{"compound": "planar-constrained hexagonal h-GaN with 16.7% of the cations replaced by In", "system": "clamped to the wurtzite phase's (0001) plane at -3% biaxial strain, one quasi-random Ga40In8N48 cell", "method": "r2SCAN+rVV10", "remark": "not checked against measurements", "energy relative to the wurtzite film [meV per formula unit]": 665.2}
{"compound": "TiN(111)/a-HfO₂/TiN(111) MIM structure with 5.2 added oxygen atoms per nm²", "system": "O atom (bonded to 2 Hf at 2.06 to 2.33 Å and 3 Ti at 2.22 to 2.36 Å; 1.4 Å outside the electrode's outer plane) in a stack", "method": "r2SCAN ΔSCF", "remark": "atoms' shifts narrowly missed their lab check; one small model of the interface; the stack has a lower, rebuilt form; the shift's zero is unsure by a few tenths of an eV", "O 1s binding energy shift relative to the average in amorphous HfO₂ at 3 to 5.5 Å from the metal [eV]": 0.14}
{"compound": "P21/c monoclinic HfO₂ with 12.5% Al and 6.25% Si cation-site substitution and 3.12% compensating O-site vacancies", "system": "stress-free, one quasi-random Hf26Al4Si2O62 cell", "method": "DFT-r2SCAN", "remark": "not checked against measurements", "energy above the polar orthorhombic phase (Pca2_1) [meV per formula unit]": -90.2}
{"compound": "densified a-SiO₂", "system": "reaction Si-O + HCl → Si-Cl + H-O of one molecule with one Si-O bond, at one 1.64 Å bond picked for a low transition state, with the attacked Si bonded to 4 O, and the leaving O to 2 Si at an angle of 133° to the bond", "method": "r2SCAN+rVV10", "remark": "this method missed its lab check on reaction energies; the glass is a bond-switching model", "reaction Gibbs energy at 25 °C and 1 bar partial pressure of each gas [eV]": 0.93, "reaction Gibbs energy at 400 °C and 1 bar partial pressure of each gas [eV]": 1.50, "reaction Gibbs energy at 900 °C and 1 bar partial pressure of each gas [eV]": 2.23}
{"compound": "reaction Ru(hfac)2(CO)2(g) + Si2H6(g) → Ru(s) + 2 SiH3OC(CF3)(CHC(CF3)(O))(g) + 2 CO(g)", "system": "hfac: hexafluoroacetylacetonate", "method": "ωB97M-V with measured sublimation enthalpies", "remark": "this method missed its lab check", "enthalpy change of the reaction at 298 K [eV]": -0.03}
{"compound": "C5H5* → cyclo[CCHCHCHCH]* + H* on Al/Ru-terminated RuAl(110)", "method": "r2SCAN+rVV10//rev-vdW-DF2", "remark": "the same calculation in rev-vdW-DF2 missed its lab check; the slab's lower magnetic state isn't used", "forward barrier Ea,fwd, referenced to the adsorbed reactant [eV]": 0.50}
{"compound": "otherwise unpassivated AlN(10-10) surface", "system": "reaction Ga(CH3)3(g) + NH2* → NH(Ga(CH3)2)* + CH4(g) (exchange with a surface group; the two bonds swap partners) at a surface Al atom, a neighbouring N bears H, 1.23 nm² cell", "method": "HSE06-D3(BJ)//r2SCAN+rVV10", "remark": "not checked against measurements; the reference surface relaxed to a lower form; the surface rearranged as it relaxed", "adsorption energy before reaction (negative if bound) [eV]": -1.99}
{"compound": "added Pb atom in a-SiN:H (H content 20 at.%)", "system": "charge +4, Fermi level at mid-gap, mean over cells' lowest sites", "method": "DD-PBE0 on r2SCAN geometries", "remark": "not checked against measurements; the glass is a bond-switching model; the guest binds to a flaw of the glass in some cells", "solution energy relative to a free Pb atom [eV]": 3.92}